According to AM05, ordered Sc0.4In0.4Al0.2N (Imm2, No. 44) (remark: doubtful: it includes the strain energy of another functional's geometry) has a formation energy per atom of -1.02 eV per atom.